## silver(II) fluorosulfate in P2<sub>1</sub>/c, No. 14, neutral oxygen monovacancy, site 4e at 0.15 0.12 0.91, O-rich
r²SCAN results
formation enthalpy: 1.89 eV

## trigonal tellurium, neutral lattice vacancy, Te-rich
r2SCAN+rVV10 results
formation enthalpy: 1.10 eV
measured: Te (P3121): vacancy formation energy 0.8 eV (single crystal, approximate, from quenched-in acceptor concentration attributed to vacancies, quenching)

## C15b HfNi<sub>5</sub>, neutral nickel monovacancy, site 16e at 0.62 0.62 0.62, Ni-rich
r²SCAN results
formation enthalpy: 1.60 eV

## delta1-molybdenum mononitride, neutral molybdenum monovacancy, Mo-rich
r²SCAN results
formation enthalpy: -1.03 eV

## YGa<sub>2</sub> in P6/mmm, No. 191, neutral yttrium monovacancy, Y-rich
r²SCAN results
formation enthalpy: 4.01 eV

## BaZn3(BO3)2F2 in P-3, neutral Ba vacancy, Ba-rich
r²SCAN results
formation enthalpy: 11.08 eV

## MgInAlSe<sub>4</sub> in I-4, No. 82, neutral magnesium monovacancy, Mg-rich
r2SCAN+rVV10 results
formation enthalpy: 5.06 eV

## HfReSi in P-62m, No. 189, neutral hafnium monovacancy, Hf-rich
r²SCAN results
formation enthalpy: 5.54 eV